Computed values

transition-state theory on r2SCAN+rVV10 run on amorphous SiO2 with 4.1 F per nm², etch step (*O)3SiF + CHF3(g) → (*O)2SiF2 + *OCHF2 (CHF3 breaking the Si-O back bond), at the Si that starts bonded to F at 1.56, O at 1.61, O at 1.62 and O at 1.64 Å, whose 1.64 Å bond breaks, 1.45 nm² cell (remark: this method missed its lab check on barriers; a lower path may exist; one patch of a glass that a learned potential made; one site of one small amorphous model; the surface is metastable, as it has a lower form) finished: log10(r/s⁻¹) for barrier crossing per vacant site from the gas at 1 Torr and 25 °C = -40.0, log10(r/s⁻¹) for barrier crossing per vacant site from the gas at 1 Torr and 250 °C = -22.0, log10(r/s⁻¹) for barrier crossing per vacant site from the gas at 1 Torr and 600 °C = -12.1, log10 of the forward rate constant (s⁻¹) at 25 °C, starting from the adsorbed reactant = -35.6, log10 of the forward rate constant (s⁻¹) at 250 °C, starting from the adsorbed reactant = -15.1, log10 of the forward rate constant (s⁻¹) at 600 °C, starting from the adsorbed reactant = -4.2
DD-r2SCAN run on monoclinic HfO2 (space group P21/c, No. 14), tantalum replacing hafnium complexed with barium replacing hafnium, spin magnetic moments of 1 and 2 μB in charge states -2 and -3, respectively (remark: the spin is unsure; the pair isn't bound at some charges; the host also self-traps holes; such values missed their lab check) finished: vertical PL energy, valence band hole captured by the defect at q = -3 = 5.19 eV
r2SCAN on HSE06 geometries run on anatase (TiO2), chromium replacing titanium, charge +1, spin 1/2, about Cs symmetry, nucleus: O with 1 Cr at 1.90 Å and 2 Ti at 1.96 to 1.98 Å, 1.9 Å from the atom with the most spin, mean of 2 alike (remark: in a test radical the isotropic part was over 25% off the all-electron value) finished: ¹⁷O isotropic hyperfine coupling constant = -0.88 MHz, A_dip(¹⁷O) (A∥ = A_iso + 2A_dip) = -5.39 MHz
LAK on r2SCAN geometries run on a-In–Ga–Zn–O with cation ratio In:Ga:Zn = 2:1:3, In atom (bonded to 5 O at 2.14 to 2.16 Å), defect-free, melt-quenched sample 5 (remark: such values missed their lab check, which had only other elements; a learned potential made the glass) finished: ¹¹⁵In quadrupolar coupling constant C_Q = 233 MHz
r²SCAN run on S-substituted GaSb (F-43m, 1.56% S occupancy on the Sb site, 2.7×10²⁰ cm⁻³), periodically repeated neutral dopants, r2SCAN+rVV10 lattice constants of the pristine host, site symmetry -43m (remark: not checked against measurements) finished: average bond length around S = 2.526 Å, off-site displacement of the sulfur atom = 0.00 Å, mean undoped-host bond length at the substitution site = 2.643 Å
HSE run on diamond-cubic Ge, oxygen interstitial complexed with a nitrogen substitutional, at the measured lattice, charge 0, spin 1/2, about C1 symmetry, nucleus: N with 3 Ge at 1.92 to 1.97 Å, part of the defect, 3.03 Å from the atom with the most spin finished: p-orbital spin population in the atom's PAW sphere = 0.053 electrons
r²SCAN run on amorphous In-Ga-Zn oxide (In:Ga:Zn = 3:1:2), In atom (bonded to 6 O; 3.51 Å from the defect) at an O vacancy holding one H (charge -1; as H on metal; the missing O was bonded to 1 In and 3 Zn; nearest metals Zn at 1.7 Å, Zn at 1.9 Å, In at 2.0 Å, Zn at 2.1 Å and Zn at 3.3 Å) (remark: such values missed their lab check, which had only other elements; a learned potential made the glass; it may ionize in a larger cell; metals trap two of the electrons, and in HSE06 such forms are almost never as stable as charge +1) finished: ¹¹⁵In quadrupolar coupling constant C_Q = -340 MHz, quadrupolar asymmetry parameter ηQ = 0.58
GGA-PBEsol run on Cd at the (11-21)[1-100] symmetric tilt grain boundary in hcp Ti, one solute atom per 0.74 nm² (remark: the same calculation in r2SCAN missed its lab check) finished: E_seg at the most favorable segregation site, relative to a substitutional site in bulk Ti (negative if bound) = -0.13 eV
HISS run on 4H-SiC, hydrogen interstitial complexed with aluminum replacing silicon, Si(k) site, total magnetization 1 μ_B (q = -1) and 0 μ_B (q = -2) (remark: one charge is never the lowest (negative U); the pair isn't bound at some charges; this method missed its lab check) finished: (−1/−2) double acceptor level above the valence band = 1.91 eV, (−1/−2) double acceptor level below the conduction band = 1.77 eV
r²SCAN run on beta-Ga2O3, native oxygen interstitial, total spin moment of 0 μB in the 0 charge state and 1 μB in the -1 charge state, with a metastable structure in the 0 charge state (remark: one charge is never the lowest (negative U); one vibration describes it poorly; from an extrapolated curve; such barriers missed their lab check, and real ones can be far lower) finished: classical electron trapping barrier from configuration-coordinate potential energy curves, defect charge 0 before capture = 0.68 eV, Marcus barrier for electron capture in charge state 0 = 0.43 eV
harmonic transition-state theory on rev-vdW-DF2 run on reaction Hf(CH3O)(MeCp)2(CH3)* + H* → Hf(MeCp)2(CH3)* + CH3OH* on Si-terminated HfSi(210) (axes b < c < a) (remark: this method missed its lab check on barriers) finished: lg(kf/s⁻¹) at 200 °C, site-normalised, unit coverages = -4.6, lg(kf/s⁻¹) at 300 °C, site-normalised, unit coverages = -1.5, lg(kf/s⁻¹) at 400 °C, site-normalised, unit coverages = 0.7, 300 °C reverse rate constant per site at unit coverages, log10(k/s⁻¹) = 1.2
BEEF-vdW on rescaled rev-vdW-DF2 geometries run on out-diffusion of N at the tetragonal WSi2(112) surface with Si termination, least strongly bound atom of the N adlayer (4.8 nm⁻², 4 per cell), from its lowest-energy site within 2.15 Å below the surface to its lowest-energy adsorption site, other adatoms remaining on the surface (remark: not checked against measurements; the saddle leads to a state with a displaced host atom) finished: overall energy barrier without zero-point correction = 0.15 eV
r2SCAN with half a core hole run on a-In–Ga–Zn–O with cation ratio In:Ga:Zn = 1:2:1, mean spectrum of 8 random O atoms, pristine structure from quench run 7, 1 eV line broadening, absolute energy scale set by the measured peak of ZnO (remark: not checked against measurements; a learned potential made the glass) finished: O K-edge peak absorption cross section (single peak) = 1.11 Mb
TASK on r2SCAN+rVV10 geometries run on 2H-MoTe2 (P63/mmc) substitutionally doped with selenium to 2.6×10²⁰ cm⁻³ (1% of the tellurium sites), bulk layered structure, periodically repeated neutral impurities, r2SCAN+rVV10 lattice of the pure host, spin-orbit coupling not included (remark: the same calculation in HSE06 missed its lab check) finished: calculated energy gap change due to doping, between the band edges of host character = 0.002 eV
r2SCAN ΔSCF on r2SCAN+rVV10 geometries run on Ru(0001), with a quarter layer of O in hcp hollows (2×2), surface Ru atom (bonded to O and 9 Ru, and to Zn of the adsorbate; 1.2 Å below the adsorbate-free surface's top heavy atom) beside intact adsorbed ZnMe2, coverage 0.99 per nm² (remark: its lab check passed, but had no case like this; at best metastable, as a reacted form is lower) finished: Ru 3d5/2 core-level binding energy relative to EF (calibrated against one experimental peak) = 279.97 eV, EB(Ru 3d5/2) − EB(substrate Ru 3d5/2) = -0.02 eV, Ru 3d5/2 CLS in the initial-state approximation, relative to the substrate peak = 0.04 eV, relaxation contribution to the Ru 3d5/2 chemical shift with respect to the substrate peak = -0.06 eV
harmonic transition-state theory on optB88-vdW//rev-vdW-DF2 run on BOC(CH3)(CHC(CH3)(O))_ad → acac_ad + B_ad on molybdenum (111), acac: acetylacetonate (remark: the same calculation in rev-vdW-DF2 missed its lab check on barriers) finished: log10 of the forward rate constant in s⁻¹ at 200 °C = 4.1, log10 of the forward rate constant in s⁻¹ at 300 °C = 5.6, log10 of the forward rate constant in s⁻¹ at 400 °C = 6.7, 300 °C reverse rate constant per site at unit coverages, log10(k/s⁻¹) = 3.8